GdLaAg4Sn4 in P4mm, +2% biaxial strain in the (110) plane; SevenNet-0 (machine-learned potential); energy difference ΔE with respect to the unstrained lattice 4.264 meV per atom; mean biaxial stress (tension positive) 1.379 GPa
Na2AgSn in P63/mmc; PET-MAD-S 1.6 (machine-learned potential); cell volume per atom 25.7 Å³/atom
Nb₆CP₅ in P2/m, no. 10, under 9 GPa; GGA-PBEsol; first-shell C bond distance (max.) 2.214 Å; (V − V_0)/V_0 -4.264 %
nickel oxide (NiO) in P4₂/mmc, no. 131; SevenNet-l3i5 (machine-learned potential); lowest optical phonon frequency at Γ (imaginary shown as negative) 107.7 1/cm
TiZnMnO₄ in Imma, no. 74, +1.5% uniaxial deformation along [001], cell otherwise fixed; DFT-LDA; net magnetic moment μ 0.70 μB/atom
PtSnSe₄, 2D sheet, biaxially strained in plane by +3%; r²SCAN; VBM depth below vacuum 6.03 eV
cadmium telluride (CdTe); HSE; calculated VBM–CBM gap 1.29 eV; vs experimental value: band gap = 1.43 eV (zincblende, 298 K)
MgCu4Sn in F-43m, +0.75% uniaxial strain along [110]; GGA-PBE; energy difference ΔE with respect to the unstrained lattice 0.310 meV per atom; uniaxial stress (tension positive) 1.001 GPa
β-gallium(II) sulfide in P6₃/mmc, no. 194, (0001) in-plane biaxial strain of -2.25%; PBE+D3(BJ); lowest optical phonon frequency at Γ (imaginary shown as negative) 29.61 1/cm
Al₂Ru₃ in P6̄m2, no. 187; r²SCAN; cell volume per atom 15.4 Å³/atom
Al₅AgS₈ in F4̄3m, no. 216; AM05; formation enthalpy -0.94 eV/atom
PbBi2TiO6 in R3, +1% biaxial strain in the (0001) plane; GGA-PBEsol; lowest optical phonon frequency at Γ (imaginary shown as negative) 77.91 1/cm; relative permittivity ε_r (electronic contribution, averaged over directions) 7.686; directionally averaged long-wavelength refractive index 2.772; birefringence n_∥ − n_⊥ relative to the optic axis -0.237
AuCuO₂ in R3̄m, no. 166, under 6 GPa; MS2; calculated VBM–CBM gap 0.00 eV
Ni₅CoFeMn in Pmm2, no. 25, ε_biax = +3.6% in the (001) plane, all other strains zero; PET-OMat-S (machine-learned potential); energy difference ΔE with respect to the unstrained lattice 32.17 meV per atom; mean biaxial stress (tension positive) 11.85 GPa
siderite (FeCO3) in R-3c, spins alternating (0001) planes; HSE03; net magnetic moment μ 0.00 μB/atom
VMoSr₂O₆ in P4/mmm, no. 123; DFT-LDA; formation enthalpy -3.02 eV/atom
Ga₃PAsSb in P3m1, no. 156, fixed In₃PAsSb cell; PET-MAD-S 1.6 (machine-learned potential); shear modulus (VRH average) 28.32 GPa; Hill Young's modulus E_H 61.20 GPa; elastic stiffness constant C11 61.53 GPa; elastic stiffness constant C12 7.65 GPa; elastic stiffness constant C13 2.87 GPa; elastic stiffness constant C33 69.10 GPa
stannite-type silver zinc tin sulfide, (110) in-plane biaxial strain of +1.5%; GGA-PBEsol; out-of-plane strain ε_⊥ for the (110) orientation -1.456 %
TiTaO4 in I-4m2; GGA-PBE; formation enthalpy -2.86 eV/atom
TaMo2 in I4/mmm; GGA-PBE; electronic density of states near the Fermi level (within about 0.2 eV) 0.437 states/eV per atom; mean carrier speed at the Fermi energy 7.605 10⁵ m/s; ħω_p (directional average) 6.845 eV; free-carrier plasma energy in the ab plane 7.064 eV; unscreened plasma frequency along c 6.386 eV; direction-averaged ρλ 9.165 10⁻¹⁶ Ω m²
Sc3InAl2N6 in C2, -2% uniaxial strain along [001]; rev-vdW-DF2; electron effective mass m* 0.46 m_e
Zn₄CuMn₃ in Im3̄m, no. 229; GGA-PBEsol; electronic density of states near the Fermi level (within about 0.4 eV) 0.509 states/eV per atom; maximum local spin moment 3.085 μB
CrZrN₂ in P4/mmm, no. 123, (001) in-plane biaxial strain of +0.75%; PET-OMat-S (machine-learned potential); energy difference ΔE with respect to the unstrained lattice 1.678 meV per atom; mean biaxial stress (tension positive) 3.206 GPa
ordered Sn₀.₂₅Si₀.₇₅O₂ in Pmm2, no. 25; SevenNet-l3i5+D3(BJ) (machine-learned potential); bulk modulus 262 GPa